Computed values

r²SCAN molecular dynamics gives one impact of a neutral 35 eV Ar atom on Si(100)-(2×1) surface with all dimers doubly occupied by Cl (one per dimer atom) (incident along the normal, on a line that passes 1.91 Å from Si 1.2 Å below the top and 0.14 Å from Si 2.5 Å below the top, slab at 0 K, depths below the host's highest atom, negative above it) (remark: one trajectory, not a mean) an instantaneous separation r between the projectile and its nearest neighbour at 31.4 fs of 2.71 Å, an instantaneous separation r between the projectile and its nearest neighbour at 36.5 fs of 2.33 Å, an instantaneous separation r between the projectile and its nearest neighbour at 48.7 fs of 1.49 Å, an instantaneous separation r between the projectile and its nearest neighbour at 89.1 fs of 2.86 Å, an instantaneous separation r between the projectile and its nearest neighbour at 254.7 fs of 2.47 Å and an instantaneous separation r between the projectile and its nearest neighbour at 380.7 fs of 3.01 Å.

r²SCAN molecular dynamics gives one impact of a neutral 5 eV F atom on fluorinated (-111) surface of monoclinic HfO2 with 18.3 fluorine atoms per square nanometer (incident along the normal, on a line that passes 1.14 Å from F 1.0 Å above the top and 1.30 Å from Hf 0.5 Å below the top, slab at 0 K, depths below the host's highest atom, negative above it) (remark: one trajectory, not a mean) an instantaneous separation r between the projectile and its nearest neighbour at 1.3 fs of 2.82 Å, an instantaneous separation r between the projectile and its nearest neighbour at 10.1 fs of 2.26 Å, an instantaneous separation r between the projectile and its nearest neighbour at 18.9 fs of 1.75 Å, an instantaneous separation r between the projectile and its nearest neighbour at 25.9 fs of 1.58 Å, an instantaneous separation r between the projectile and its nearest neighbour at 29.1 fs of 1.64 Å and an instantaneous separation r between the projectile and its nearest neighbour at 40.8 fs of 2.03 Å.

r²SCAN molecular dynamics predicts that one impact of a neutral 35 eV Ar atom on clean W(110) (incident along the normal, aimed at a point 0.1 Å from the highest W atom, on a line that passes 0.10 Å from W at the top and 1.48 Å from W 2.1 Å below the top, slab at 0 K, depths below the host's highest atom, negative above it) (remark: one trajectory, not a mean) has an instantaneous separation r between the projectile and its nearest neighbour at 33 fs of 2.04 Å, an instantaneous separation r between the projectile and its nearest neighbour at 40.4 fs of 3.00 Å, an instantaneous separation r between the projectile and its nearest neighbour at 47.6 fs of 3.91 Å and an instantaneous separation r between the projectile and its nearest neighbour at 54.7 fs of 4.40 Å.

r²SCAN molecular dynamics predicts that one impact of a neutral 14 eV Ar atom on (0001) graphite surface (incident at 60° from the normal, on a line that passes 1.42 Å from C at the top and 1.17 Å from C at the top, slab at 0 K, depths below the host's highest atom, negative above it) (remark: one trajectory, not a mean) has an instantaneous separation r between the projectile and its nearest neighbour at 1.3 fs of 3.48 Å, an instantaneous separation r between the projectile and its nearest neighbour at 9.2 fs of 3.14 Å, an instantaneous separation r between the projectile and its nearest neighbour at 17.1 fs of 2.77 Å, an instantaneous separation r between the projectile and its nearest neighbour at 25.1 fs of 2.56 Å, an instantaneous separation r between the projectile and its nearest neighbour at 33.3 fs of 2.54 Å and an instantaneous separation r between the projectile and its nearest neighbour at 42 fs of 2.28 Å.

r²SCAN molecular dynamics predicts that one impact of a neutral 14.3 eV Xe atom on clean Pt(111) (incident at 45° from the normal, on a line that passes 0.89 Å from Pt at the top and 1.11 Å from Pt at the top, slab at 0 K, depths below the host's highest atom, negative above it) (remark: one trajectory, not a mean) has an instantaneous separation r between the projectile and its nearest neighbour at 1.3 fs of 4.42 Å, an instantaneous separation r between the projectile and its nearest neighbour at 16.5 fs of 3.92 Å, an instantaneous separation r between the projectile and its nearest neighbour at 30.6 fs of 3.51 Å, an instantaneous separation r between the projectile and its nearest neighbour at 44.8 fs of 3.18 Å, an instantaneous separation r between the projectile and its nearest neighbour at 59 fs of 2.76 Å and an instantaneous separation r between the projectile and its nearest neighbour at 73.7 fs of 2.18 Å.

r²SCAN molecular dynamics gives one impact of a neutral 15 eV Ar atom on clean Mo(110) (incident along the normal, aimed at a point 0.1 Å from the middle of the widest gap between the top atoms, on a line that passes 1.56 Å from Mo at the top and 1.72 Å from Mo at the top, slab at 0 K, depths below the host's highest atom, negative above it) (remark: one trajectory, not a mean) an instantaneous separation r between the projectile and its nearest neighbour at 1.3 fs of 4.24 Å, an instantaneous separation r between the projectile and its nearest neighbour at 8.9 fs of 3.64 Å, an instantaneous separation r between the projectile and its nearest neighbour at 16.6 fs of 3.07 Å, an instantaneous separation r between the projectile and its nearest neighbour at 24.4 fs of 2.53 Å, an instantaneous separation r between the projectile and its nearest neighbour at 32.9 fs of 2.08 Å and an instantaneous separation r between the projectile and its nearest neighbour at 41.6 fs of 1.90 Å.

r²SCAN molecular dynamics predicts that one impact of a neutral 5 eV H atom on bare Cu(111) (incident along the normal, aimed at a point 0.1 Å from the highest Cu atom, on a line that passes 0.10 Å from Cu at the top and 1.36 Å from Cu 2.1 Å below the top, slab at 0 K, depths below the host's highest atom, negative above it) (remark: one trajectory, not a mean; leaves out the loss to the electrons, which may be larger) has an instantaneous separation r between the projectile and its nearest neighbour at 10.3 fs of 2.13 Å.

r²SCAN molecular dynamics gives one impact of a neutral 50 eV Ar atom on rearranged form of amorphous Si3N4 with NH2 and NH (incident along the normal, on a line that passes 1.12 Å from N 4.2 Å below the top and 0.41 Å from Si 5.2 Å below the top, slab at 0 K, depths below the host's highest atom, negative above it) (remark: one trajectory, not a mean; a learned potential made the glass) an instantaneous separation r between the projectile and its nearest neighbour at 0.8 fs of 2.98 Å, an instantaneous separation r between the projectile and its nearest neighbour at 5 fs of 2.57 Å, an instantaneous separation r between the projectile and its nearest neighbour at 9.2 fs of 2.29 Å, an instantaneous separation r between the projectile and its nearest neighbour at 13.4 fs of 2.20 Å, an instantaneous separation r between the projectile and its nearest neighbour at 17.6 fs of 2.33 Å and an instantaneous separation r between the projectile and its nearest neighbour at 21.9 fs of 2.30 Å.

r²SCAN molecular dynamics gives one impact of a neutral 50 eV Ar atom on a-SiO2 surface at a free OH coverage of 1.4 per nm² (incident at 30° from the normal, on a line that passes 1.84 Å from O 1.0 Å below the top and 1.53 Å from O 2.8 Å below the top, slab at 0 K, depths below the host's highest atom, negative above it) (remark: one trajectory, not a mean; a learned potential made the glass) an instantaneous separation r between the projectile and its nearest neighbour at 0.8 fs of 3.32 Å, an instantaneous separation r between the projectile and its nearest neighbour at 5 fs of 2.80 Å, an instantaneous separation r between the projectile and its nearest neighbour at 9.2 fs of 2.36 Å, an instantaneous separation r between the projectile and its nearest neighbour at 13.4 fs of 2.06 Å, an instantaneous separation r between the projectile and its nearest neighbour at 17.7 fs of 2.01 Å and an instantaneous separation r between the projectile and its nearest neighbour at 22.1 fs of 2.24 Å.

r²SCAN molecular dynamics predicts that one impact of a neutral 25 eV Ar atom on bare Ru(0001) (incident along the normal, aimed at a point 0.1 Å from the highest Ru atom, on a line that passes 0.10 Å from Ru at the top and 1.48 Å from Ru 2.0 Å below the top, slab at 0 K, depths below the host's highest atom, negative above it) (remark: one trajectory, not a mean) has an instantaneous separation r between the projectile and its nearest neighbour at 41.8 fs of 2.61 Å, an instantaneous separation r between the projectile and its nearest neighbour at 53.3 fs of 3.47 Å, an instantaneous separation r between the projectile and its nearest neighbour at 64.5 fs of 3.91 Å and an instantaneous separation r between the projectile and its nearest neighbour at 75.5 fs of 4.39 Å.

r²SCAN molecular dynamics gives one impact of a neutral 25 eV Ar atom on clean Si0.5Ge0.5(100) with the p(2×2) buckled-dimer reconstruction (incident along the normal, aimed at a point 0.1 Å from the highest atom, which is Ge, on a line that passes 0.09 Å from Ge at the top and 1.84 Å from Ge 1.7 Å below the top, slab at 0 K, depths below the host's highest atom, negative above it) (remark: one trajectory, not a mean) an instantaneous separation r between the projectile and its nearest neighbour at 54.6 fs of 3.90 Å.